HSE06-D3(BJ)//r2SCAN+rVV10 predicts that the reaction O-SnMe3* + H2O → O-SnMe2(OH)* + CH4 (co-reactant's ligand exchange; following O-H* + SnMe4 → O-SnMe3* + CH4; the grafted Sn is bonded to one O of the surface) on a-InGaZnO4 with 6.9 OH/nm² (surface cell area 1.16 nm²) (remark: not checked against measurements; one patch of a glass that a learned potential made) has an adsorption energy before reaction (negative if bound) of -0.69 eV, an energy of the separated products relative to the separated reactants of -0.80 eV, a reaction energy from separated reactants to adsorbed products, before desorption of -0.92 eV and a desorption energy of the gas-phase product of 0.12 eV.
r2SCAN+rVV10 gives Hf(NEtMe)4 adsorbed on α-cristobalite SiO2(101) with 4.9 Si-CH3 per nm² (coverage 0.61 per nm², intact) a deformation energy of the substrate of 0.03 eV, an energy cost of distorting the adsorbate from its free geometry to its adsorbed geometry of 0.05 eV, an adsorbate-surface interaction energy relative to the deformed fragments of -0.72 eV and a nonlocal dispersion contribution to the adsorption energy of -0.58 eV.
r2SCAN + T-matrix and Boltzmann transport gives P replacing Hf in monoclinic hafnium(IV) oxide (q = +1, P relaxed off-site, no electron–phonon scattering, defect density 1e20 cm⁻³, isotropic average) (remark: this method missed its lab check on dopants that give free carriers; the host's anharmonic force constants fit less well than usual) a lattice thermal conductivity at room temperature with defect scattering from the mass difference only of 12.2 W/(m·K).